crystal	space group	system	theory	remark	result
TaRuCo	P63/mmc	3 GPa	r²SCAN	-	atomic volume 13.5 Å³/atom
TiRh2Al	I4/mmm	-	GGA-PBEsol	-	ΔEf -1.00 eV per atom
YCdInO4	R3m	-	MACE-MPA-0 (machine-learned potential)	-	ΔEf -2.13 eV per atom
BaPb3-type yttrium trialuminide	-	-	LDA	-	density of states within about 0.4 eV of the Fermi energy 0.350 states/eV per atom
RbCdBiBr3Cl3	P1	-	r²SCAN	-	elastic-constant Debye temperature TD 113.6 K
Hf2TiS4Se2	P3m1	in the unit cell of Hf2SnS4Se2	rVV10	without LO-TO splitting	highest phonon wavenumber at q = 0 (without LO–TO splitting) 303 cm-1
Mo7Ag	P4/mmm	-	GGA-PBEsol	-	density of states within about 0.2 eV of the Fermi energy 0.825 states/eV per atom; Hill shear modulus 99.36 GPa; Young's modulus E in the Hill approximation 263.6 GPa; elastic stiffness constant C11 367.4 GPa; elastic stiffness constant C12 197.5 GPa; elastic stiffness constant C13 187.7 GPa
MoNi5	Cmmm	at 8 GPa	LDA	-	calculated Eg 0.00 eV
MgLa2	I4/mmm	-	WC	-	density of states within about 0.2 eV of the Fermi energy 1.165 states/eV per atom; mean Fermi velocity ⟨vF⟩ 3.525 10⁵ m/s; intraband plasma frequency ωp (isotropic average) 4.395 eV; ħω_p,ab 4.748 eV; c-axis Drude plasma frequency 3.587 eV; bulk resistivity × MFP, directional mean 11.73 10⁻¹⁶ Ω m²
Zr3S4Te2	P3m1	-	rVV10	-	atomic volume 25.8 Å³/atom
ScSnTe	P4/nmm	biaxial ε∥ = +1%, (001) plane	SevenNet-0 (machine-learned potential)	-	lowest optical phonon frequency at Γ (imaginary shown as negative) 13.54 cm-1
In4AlAs4Sb	R3m	+2.25% shear strain between [1-100] and [11-20]	r²SCAN	without LO-TO splitting	highest phonon wavenumber at q = 0 (without LO–TO splitting) 357 cm-1
CaOsRuO6	P312	-	GGA-PBEsol	doubtful	elastic stiffness constant C44 42.26 GPa; maximum atom-resolved spin moment 0.819 μ_B; polycrystalline Poisson's ratio ν (Hill average) 0.319; longitudinal wave speed cL in a polycrystal 5.067 km/s; transverse wave speed cT in a polycrystalline solid 2.611 km/s; elastic-constant Debye temperature TD 374.4 K
VNi6Bi	P4/mmm	-	N12	doubtful: the average over energy may be far from the value at the Fermi level itself, and can even change the other way	density of states within about 0.2 eV of the Fermi energy 0.814 states/eV per atom
ScIn4GaN6	C2/m	-	PET-OMAD-S (machine-learned potential)	without LO-TO splitting	highest phonon wavenumber at q = 0 (without LO–TO splitting) 582 cm-1
Li2Ga2Se3Te	C2	biaxial ε∥ = -2%, (010) plane	r²SCAN	without LO-TO splitting	highest phonon wavenumber at q = 0 (without LO–TO splitting) 350 cm-1
Pb4Be2S3Se3	C2/m	-	GGA-PBEsol	-	lowest optical phonon frequency at Γ (imaginary shown as negative) -34.11 cm-1
MgSnCl6	R-3	-	MACE-MPA-0 (machine-learned potential)	-	Hill shear modulus 14.49 GPa; Young's modulus E in the Hill approximation 32.14 GPa; elastic stiffness constant C11 25.85 GPa; elastic stiffness constant C12 -2.76 GPa; elastic stiffness constant C13 11.35 GPa; elastic stiffness constant C33 51.36 GPa
Ca2AuGa	Fm-3m	-	PBEsol+D3	-	ΔEf -0.64 eV per atom
GaAl2As2Sb	I-4m2	-	GGA-PBEsol	-	reciprocal of the direction-averaged inverse hole effective mass 0.154 m_e; Hill shear modulus 35.61 GPa; Young's modulus E in the Hill approximation 90.08 GPa; elastic stiffness constant C11 118.3 GPa; elastic stiffness constant C12 25.30 GPa
ZrTiIr	Imma	-	GGA-PBEsol	-	ΔEf -0.78 eV per atom
Na2SrAsF	P4/mmm	-	r2SCANh	-	calculated Eg 1.54 eV
Mg4Mn4SnSi2Ge	I4mm	-	LDA	-	net spin moment 0.53 μ_B/atom
Ag2CuSiS4	I-4	-	r²SCAN	-	atomic volume 20.1 Å³/atom
SrLu2S2H4	I4/mmm	-	SevenNet-0 (machine-learned potential)	-	bulk modulus K 85 GPa
Sn3GeS2Se6	P3m1	[1-100] axis strained uniaxially by +1.2%	HSE06+D3(BJ)	-	calculated minimum direct band gap 1.098 eV
Ca3Tl3SeS2Cl3	Cm	+2% uniaxial strain along [100]	rVV10	-	strain energy Es 1.428 meV per atom; σ (uniaxial, tension positive) 0.804 GPa
VGeBi	I4mm	-	N12	without LO-TO splitting	highest phonon wavenumber at q = 0 (without LO–TO splitting) 252 cm-1
La2GaGe	Fm-3m	-	LDA	-	atomic volume 24.7 Å³/atom
RbK2TlBr4	P2/m	biaxial ε∥ = +1.2%, (001) plane	LDA	-	calculated Eg 3.49 eV
CoRuAg	I4mm	-	PET-OMat-S (machine-learned potential)	-	bulk modulus K 141 GPa
Ir2CuNi	I-4m2	-	GGA-PBEsol	-	density of states within about 0.2 eV of the Fermi energy 0.922 states/eV per atom; mean Fermi velocity ⟨vF⟩ 3.123 10⁵ m/s; Hill shear modulus 117.9 GPa; Young's modulus E in the Hill approximation 311.8 GPa; elastic stiffness constant C11 378.2 GPa; elastic stiffness constant C12 247.1 GPa